interstitial oxygen in amorphous InGaZnO4 (charge -2, as an oxide ion, with O bonded to Ga at 1.82 Å, Zn at 1.88 Å, Zn at 1.91 Å) was studied in r2SCAN meta-GGA (remark: a learned potential made the glass), where its highest harmonic LVM wavenumber of the defect in a rigid host equals 675 1/cm and its net atomic charge of that O from Bader analysis equals -1.31 e. The Ti(i) defect in 4H-SiC (P63mc) (4H polytype, charge +3, spin 1/2, about Cs symmetry, nucleus: C with 4 Si at 1.90 to 2.04 Å and 1 Ti at 2.06 Å, 2.06 Å from the atom with the most spin, mean of 2 alike) was studied in HSE06 hybrid DFT, where its ¹³C hyperfine A-tensor eigenvalue closest to zero equals -5.76 MHz, its ¹³C hyperfine principal value A_2 (intermediate in magnitude) equals -9.52 MHz, its principal ¹³C hyperfine coupling constant of largest magnitude equals 9.69 MHz and its core-polarization correction to the ¹³C Fermi-contact hyperfine coupling equals -5.96 MHz. electron-impact ion-pair formation from gas-phase VCl3(NCO) giving VCl2(NCO)⁺ and Cl⁻ was studied in ωB97M-V//ωB97X-D3(BJ) (remark: not checked against measurements), where its thermochemical reaction threshold ΔE(0 K) equals 8.50 eV. the Σ25 (430)[001] symmetric tilt grain boundary in fcc Rh was studied in PBEsol + Landauer transport (remark: the same calculation in r2SCAN missed its lab check), where its area-specific resistance equals 0.193 fΩ m², its mean electron reflection probability equals 30.9 % and its Landauer conductance per unit cross-sectional area equals 1.604 ×10¹⁵ S/m². Within a mean-field microkinetic model on RPBE//rev-vdW-DF2 (worse than guessing on published processes), thermal ALD of RhSi on Si-terminated MnP-type RhSi(011) (axes b < a < c) from RhF6, then SiH3Cl (doses: 10 Pa for 2 s then 100 Pa for 10 s, with 5 s purges) (remark: this model missed its lab check; some by-products' volatility is assumed; saturation is unsure, as dense layers rebuild the surface; no growth of RhSi, with solid RhF3 favoured; that may be false, as this functional puts deposition too far uphill) is found to have a net number of Rh atoms deposited per unit area per cycle at 100 °C of 0.00 atoms/nm² and a net number of Si atoms deposited per unit area per cycle at 100 °C of 0.00 atoms/nm². gaseous LaMe2 (name: dimethyllanthanum) was studied in binary-encounter-Bethe (BEB) theory on Hartree-Fock orbitals with an ωB97M-V threshold (remark: not checked against measurements; Hartree-Fock's electronic state may differ from DFT's), where its peak total electron-impact ionisation cross-section equals 13.7 Å² and its electron energy E_max at peak ionization cross section equals 58 eV. An O atom (neighbours Ga at 1.88 Å (which has 5 O), Zn at 1.91 Å (4 O), Ga at 2.00 Å (5 O), In at 2.19 Å (6 O)) in a-InGaZnO (In:Ga:Zn = 1:3:2) (non-defective cell, melt-quench realization 3, spectrum broadened by 1 eV, photon energies calibrated using the experimental ZnO peak) was studied in LAK with a full core hole on r2SCAN geometries (remark: not checked against measurements; a learned potential made the glass), where its oxygen K-edge photoabsorption cross section at peak 1 of 2 equals 1.17 Mb and its O K-edge XAS peak cross-section (peak 2 of 2) equals 0.80 Mb. Within LAK + defect scattering theory, the Va(Si) defect in ZrSi2 (Cmcm) (Wyckoff 4c site of Si, shortest interatomic distance 2.39 Å (to Si)) (remark: not checked against measurements; may not be converged with the cell's size) is found to have a direction-averaged residual resistivity per atomic percent in the dilute limit of 35.1 μΩ cm per at.%.